DFT results

We ran DFT-LDA on BST50 (BaSrTi2O6) (P4/mmm, No. 123) and found that its density ρ is 5.814 g/cm^3, its average nearest-neighbour interatomic distance is 2.102 angstrom, its a is 3.905 angstrom, its unit-cell parameter c is 7.804 angstrom and its mean bond length between the Ti site and its 6 nearest neighbours is 1.952 angstrom.
We ran r2SCAN meta-GGA on Zn6Bi3As (R-3m) and found that its density ρ is 7.198 g/cm^3, its average nearest-neighbour interatomic distance is 2.622 angstrom, its a is 8.663 angstrom, its unit-cell parameter c is 11.65 angstrom and its mean bond length between the Bi site and its 6 nearest neighbours is 2.818 angstrom.
We ran DFT (PBE) on Zn4SSe2Te (Aem2, No. 39) and found that its density ρ is 4.990 g/cm^3, its average nearest-neighbour interatomic distance is 2.456 angstrom, its a is 8.182 angstrom, its length of lattice vector b is 8.173 angstrom and its unit-cell parameter c is 11.53 angstrom.
When BaPtGe (P-6m2, No. 187) is calculated with DFT (PBEsol), the density ρ is 8.740 g/cm^3, the average nearest-neighbour interatomic distance is 2.806 angstrom, the a is 4.298 angstrom, the unit-cell parameter c is 4.810 angstrom and the mean bond length between the Ge site and its 3 nearest neighbours is 2.481 angstrom.
We ran DFT (PBEsol) on Fe2NiZn (P4/mmm, No. 123) and found that its density ρ is 8.590 g/cm^3, its average nearest-neighbour interatomic distance is 2.483 angstrom, its a is 2.509 angstrom, its unit-cell parameter c is 7.237 angstrom and its mean bond length between the Fe site and its 14 nearest neighbours is 2.665 angstrom.
We ran DFT (PBE) on ZrWN2 (P-3m1, No. 164) and found that its density ρ is 11.32 g/cm^3, its average nearest-neighbour interatomic distance is 2.224 angstrom, its a is 2.945 angstrom, its unit-cell parameter c is 5.920 angstrom and its mean bond length between the W site and its 6 nearest neighbours is 2.193 angstrom.
We ran DFT (PBE) on 6H-silicon carbide (P6_3mc, No. 186) (input structure in space group P63mc) and found that its density ρ is 3.156 g/cm^3, its average nearest-neighbour interatomic distance is 1.898 angstrom, its a is 3.100 angstrom, its unit-cell parameter c is 15.21 angstrom and its minimum Si–neighbor distance d_min is 1.897 angstrom. Experiment gives SiC (P63mc) a density of 3.2 g/cm³ (α (6H)) and a = 3.08, c = 15.07 Å (moissanite, 6 formula units per cell).
We ran DFT (PBEsol) on BiAlSe3 (R3c, No. 161) and found that its density ρ is 6.400 g/cm^3, its average nearest-neighbour interatomic distance is 2.601 angstrom, its a is 6.957 angstrom, its unit-cell parameter c is 17.56 angstrom and its mean bond length between the Se site and its 2 nearest neighbours is 2.583 angstrom.
When Au4PbBi (F-43m) (+1.6% biaxial strain in the (001) plane) is calculated with DFT (PBE), the density ρ is 14.83 g/cm^3, the average nearest-neighbour interatomic distance is 3.008 angstrom, the min. Au–1NN distance is 2.857 angstrom, the largest Au–ligand distance in the first coordination shell is 2.919 angstrom and the out-of-plane strain ε_⊥ for the (001) orientation is -2.489 %.
When ScTaC2 (R-3m, No. 166) is calculated with DFT (PBEsol), the density ρ is 9.047 g/cm^3, the average nearest-neighbour interatomic distance is 2.234 angstrom, the a is 3.173 angstrom, the unit-cell parameter c is 15.78 angstrom and the mean bond length between the Ta site and its 6 nearest neighbours is 2.212 angstrom.
When CuInTe2 (C2/m) is calculated with DFT (PBE), the density ρ is 7.088 g/cm^3, the average nearest-neighbour interatomic distance is 2.870 angstrom, the a is 7.195 angstrom, the length of lattice vector b is 4.143 angstrom, the unit-cell parameter c is 7.226 angstrom and the conventional unit cell angle β is 109.4 degrees. Experiment gives CuInTe2 (chalcopyrite, I-42d) a density of 6.1 g/cm³.
When CoPtSi2 (Pmn2_1, No. 31) is calculated with DFT (PBE), the density ρ is 9.483 g/cm^3, the average nearest-neighbour interatomic distance is 2.341 angstrom, the a is 3.449 angstrom, the length of lattice vector b is 5.299 angstrom, the unit-cell parameter c is 5.945 angstrom and the mean bond length between the Pt site and its 10 nearest neighbours is 2.598 angstrom.
When YLiS2O8 (Amm2) is calculated with DFT-LDA, the density ρ is 3.561 g/cm^3, the average nearest-neighbour interatomic distance is 1.590 angstrom, the a is 6.554 angstrom, the length of lattice vector b is 6.709 angstrom, the unit-cell parameter c is 6.107 angstrom and the mean bond length between the Li site and its 2 nearest neighbours is 2.195 angstrom.
We ran DFT (PBEsol) on rutile NbO2 (P42/mnm) and found that its density ρ is 5.940 g/cm^3, its average nearest-neighbour interatomic distance is 2.011 angstrom, its a is 4.920 angstrom, its unit-cell parameter c is 2.885 angstrom and its mean bond length between the Nb site and its 6 nearest neighbours is 2.042 angstrom. In experiments on NbO2 (P42/mnm), the density is 5.9 g/cm³ (rutile type) and a = 4.846, c = 3.031 Å (rutile, high-temperature form).
We ran DFT (PBEsol) on BaCaTi2O6 (I-42m, No. 121) and found that its density ρ is 5.126 g/cm^3, its average nearest-neighbour interatomic distance is 2.094 angstrom, its a is 5.506 angstrom, its unit-cell parameter c is 7.887 angstrom and its mean bond length between the Ba site and its 12 nearest neighbours is 2.774 angstrom.
We ran PBE+D3(BJ) on AlScO3 (P3m1) and found that its density ρ is 3.574 g/cm^3, its average nearest-neighbour interatomic distance is 1.881 angstrom, its a is 3.131 angstrom, its unit-cell parameter c is 6.563 angstrom and its mean bond length between the Sc site and its 6 nearest neighbours is 2.113 angstrom. In experiments on AlScO3 (perovskite, Pnma), the density is 4.28 g/cm³.
When hafnium monosilicide (HfSi) (Cmmm, No. 65) is calculated with DFT (PBE), the density ρ is 9.704 g/cm^3, the average nearest-neighbour interatomic distance is 2.720 angstrom, the a is 3.896 angstrom, the length of lattice vector b is 4.780 angstrom, the unit-cell parameter c is 3.796 angstrom and the mean bond length between the Hf site and its 12 nearest neighbours is 2.952 angstrom. When HfSi (Pnma) is measured, the density is 10.28 g/cm³ (X-ray).
When SnAl2 (P-3m1, No. 164) is calculated with DFT (PBE), the density ρ is 4.568 g/cm^3, the average nearest-neighbour interatomic distance is 2.911 angstrom, the a is 3.182 angstrom, the unit-cell parameter c is 7.159 angstrom and the mean bond length between the Sn site and its 12 nearest neighbours is 3.149 angstrom.
When Hg5S2Se2Te (Imm2, No. 44) is calculated with DFT (PBEsol), the density ρ is 7.873 g/cm^3, the average nearest-neighbour interatomic distance is 2.606 angstrom, the a is 4.320 angstrom, the length of lattice vector b is 21.64 angstrom, the unit-cell parameter c is 6.104 angstrom and the mean bond length between the Hg site and its 4 nearest neighbours is 2.651 angstrom.
When HgZn (R-3m) is calculated with DFT (PBE) (remark: doubtful), the density ρ is 10.39 g/cm^3, the a is 3.460 angstrom, the unit-cell parameter c is 12.30 angstrom and the mean bond length between the Zn site and its 12 nearest neighbours is 3.161 angstrom.
We ran r2SCAN meta-GGA on SrHg2As2 (P-3m1, No. 164) and found that its density ρ is 8.041 g/cm^3, its average nearest-neighbour interatomic distance is 2.806 angstrom, its a is 4.519 angstrom, its unit-cell parameter c is 7.456 angstrom and its mean bond length between the Hg site and its 4 nearest neighbours is 2.779 angstrom.
When Cs2LiOs2O6 (R-3, No. 148) is calculated with DFT (PBE), the density ρ is 4.206 g/cm^3, the average nearest-neighbour interatomic distance is 2.176 angstrom, the a is 5.366 angstrom, the unit-cell parameter c is 35.59 angstrom and the mean bond length between the Cs site and its 11 nearest neighbours is 3.775 angstrom.
When Pb2HfTiO6 (Fm-3m, No. 225) (-2.4% axial strain in the [110] direction) is calculated with r2SCAN meta-GGA, the density ρ is 9.448 g/cm^3, the average nearest-neighbour interatomic distance is 2.128 angstrom, the min. Pb–1NN distance is 2.764 angstrom, the largest Pb–ligand distance in the first coordination shell is 2.929 angstrom and the average lateral strain is 0.820 %.
We ran DFT (PBE) on LuAuSn (F-43m) (-1.6% uniaxial strain along [001]) and found that its density ρ is 11.16 g/cm^3, its average nearest-neighbour interatomic distance is 2.873 angstrom, its min. Sn–1NN distance is 2.873 angstrom, its largest Sn–ligand distance in the first coordination shell is 2.873 angstrom and its average lateral strain is 0.529 %.
We ran DFT (PBEsol) on ScHfFe4 (F-43m, No. 216) (ε_biax = -1.5% in the (110) plane) and found that its density ρ is 9.371 g/cm^3, its average nearest-neighbour interatomic distance is 2.528 angstrom, its min. Sc–1NN distance is 2.794 angstrom, its largest Sc–ligand distance in the first coordination shell is 2.972 angstrom and its out-of-plane strain ε_⊥ for the (110) orientation is 1.260 %.
We ran PBE+D3(BJ) on SbB5N6 (Amm2, No. 38) and found that its density ρ is 3.429 g/cm^3, its average nearest-neighbour interatomic distance is 1.528 angstrom, its a is 6.613 angstrom, its length of lattice vector b is 8.119 angstrom, its unit-cell parameter c is 4.688 angstrom and its mean bond length between the Sb site and its 3 nearest neighbours is 2.079 angstrom.
When In2Au2O3Se3 (C2, No. 5) is calculated with DFT (PBEsol), the density ρ is 8.171 g/cm^3, the average nearest-neighbour interatomic distance is 2.185 angstrom, the a is 13.49 angstrom, the length of lattice vector b is 4.026 angstrom, the unit-cell parameter c is 8.636 angstrom and the conventional unit cell angle β is 128.1 degrees.
We ran DFT (PBE) on TiZrCrN3 (I4mm) and found that its density ρ is 6.187 g/cm^3, its average nearest-neighbour interatomic distance is 2.055 angstrom, its a is 3.105 angstrom, its unit-cell parameter c is 12.98 angstrom and its mean bond length between the Ti site and its 6 nearest neighbours is 2.178 angstrom.
When BeHgZn2Te4 (I-42m) is calculated with DFT (PBEsol), the density ρ is 6.331 g/cm^3, the average nearest-neighbour interatomic distance is 2.593 angstrom, the a is 6.047 angstrom and the unit-cell parameter c is 24.41 angstrom.
When nickel monoboride (NiB) (Pnma, No. 62) is calculated with DFT (PBEsol), the density ρ is 7.337 g/cm^3, the average nearest-neighbour interatomic distance is 1.946 angstrom, the a is 5.421 angstrom, the length of lattice vector b is 2.960 angstrom, the unit-cell parameter c is 3.922 angstrom and the mean bond length between the Ni site and its 7 nearest neighbours is 2.135 angstrom. When NiB (orthorhombic, Cmcm) is measured, the density is 7.17 g/cm³ (theoretical density from lattice).
When A15 V3Sb (Pm-3n, No. 223) is calculated with r2SCAN meta-GGA, the density ρ is 7.706 g/cm^3, the average nearest-neighbour interatomic distance is 2.527 angstrom, the a is 4.910 angstrom and the mean bond length between the Sb site and its 12 nearest neighbours is 2.745 angstrom. Measurements on it find a = 4.941 Å (A15).
We ran DFT (PBEsol) on CoRhIr2Cu2 (Pmm2) and found that its density ρ is 14.78 g/cm^3, its average nearest-neighbour interatomic distance is 2.549 angstrom, its a is 2.663 angstrom, its length of lattice vector b is 3.649 angstrom, its unit-cell parameter c is 7.785 angstrom and its mean bond length between the Ir site and its 12 nearest neighbours is 2.612 angstrom.